Simulation summary

crystal & space group & system & theory & result \\
\hline
IrN$_2$ & P2$_1$/c & uniaxial [100] strain of -1.5% & HSE & average volume per atom 9 Å³/atom \\
Pb3CdSe4 & C2/m & -0.75% biaxial strain in the (010) plane & LDA & average volume per atom 26 Å³/atom \\
Cd$_5$SSe$_3$Te & R3m & - & LDA & formation energy -0.5 eV/atom \\
InZrSeS & R3m & - & MACE-MPA-0 (machine-learned potential) & average volume per atom 24 Å³/atom \\